Simulation summary

the iron titanium oxide Fe3TiO6 in #1 was studied in r2SCAN+U, where its ρ equals 4.87 g/cm^3.